Computed values

[HISS] tetragonal Al5NbNi2 (I4/mmm): DOS within ~0.2 eV of E_F = 0.170 states/eV per atom
[HSE06+D3(BJ)] Ga3Se2S (P3m1), As substituting for Se (site 4 of 4), 1 in 12 (remark: doubtful: it includes the strain energy of another functional's geometry): substitution energy E_sub = 2.0 eV
[PBEsol] monoclinic Ba4Ge2O (P21/m), lead atom occupying a germanium lattice site (site 1 of 2), 1 in 8: DOS within ~0.4 eV of E_F = 0.396 states/eV per atom
[r2SCAN] Ag9Cu9Al17In (R3m): lattice parameter a = 8.605 Å, unit cell dimension c = 25.82 Å